First-principles data

Within TASK, YAlO3 in Imma is found to have a calculated direct–fundamental bandgap difference (TASK) of 0.00 eV. 10^20.4 cm⁻³ Be-doped GaSb from growth at 700 °C and anion share 0.5 was studied in HSE (33% exact exchange) defect energies in mass action, where its solute supersaturation Δμ equals 0.301 eV. germanium (dopant: gallium, concentration: 10^17.2 atoms/cm³, growth temperature: 700 °C) was studied in VASP (PBEsol with hybrid band edges), where its log10 of the hole concentration in cm⁻³ equals 17.18 and its log10 of the solubility limit in cm⁻³ equals 20.49. Within r2SCAN, Cs1 F7 Pb1 Zr1 in Cmcm is found to have a D_calc of 4.92 g/cm3, a signed distance to the hull of all other phases (positive above) of 14 meV per atom and an atomization energy per atom of 4.98 eV atom⁻¹. Within HSE06, LaBiO2Se in I4mm is found to have a calculated minimum direct band gap of 2.38 eV. Within r2SCAN, Co1 Ga2 Ge1 La1 in I4mm is found to have a D_calc of 7.24 g/cm3, a signed distance to the hull of all other phases (positive above) of 47 meV per atom, an atomization energy per atom of 4.19 eV atom⁻¹ and a DOS(E_F) of 0.59 per eV per atom. Ca1 Ir2 La1 P1 in C2 was studied in r2SCAN, where its E_form equals -0.91 eV atom⁻¹. GaInAsSb on InAs at +0.25% strain, cation first was studied in VASP (PBE) (remark: positive if it keeps its carrier in the second material), where its VBM offset equals -0.326 eV and its conduction-band discontinuity ΔE_C equals 0.162 eV. Within r2SCAN, C1 N7 Ti5 in P4/mmm is found to have a magnetization M of 0.00 μ_B/atom. Sm2PaPO4 in R-3m was studied in r2SCAN, where its D_calc equals 8.06 g/cm3. Within our DFT code (PBE), +2% strained Ir(111) with a surface layer of Rh is found to have a d-band center ε_d of -1.94 eV, a minimum site-exchange energy with the second layer of 0.02 eV, a residual of OH from the linear scaling relationship (LSR) of -0.13 eV and an overpotential for O₂ reduction of 1.45 V. Fe2 Ge2 Zr1 in I4/mmm was studied in r2SCAN, where its D_calc equals 7.51 g/cm3, its signed distance to the hull of all other phases (positive above) equals 50 meV per atom, its atomization energy per atom equals 4.91 eV atom⁻¹ and its DOS(E_F) equals 0.27 per eV per atom. ReOsSi3 in P-4c2 was studied in r2SCAN (remark: the magnetic order is undecided), where its maximum magnetic moment on an individual atom equals 0.31 Bohr magnetons, its J_s equals 0.11 T, its spin polarization ratio at the Fermi energy (absolute value) equals 6 % and its energy by which FM order is favored over the best competing order equals 3 meV per magnetic atom. Within r2SCAN, Ac1 Al1 Rh1 Si2 in I4mm is found to have a volume of 19.6 Å^3/atom. Within PET-MAD corrected by r²SCAN, by classical dynamics, Na2Ti3O7 in P21/m is found to have an activation energy for Na diffusion with 2% Na vacancies from MD with a DFT-corrected potential of 1.03 eV. Within r²SCAN+rVV10, Au1 Pt5 in C2/m is found to have an E_form of 0.03 eV atom⁻¹.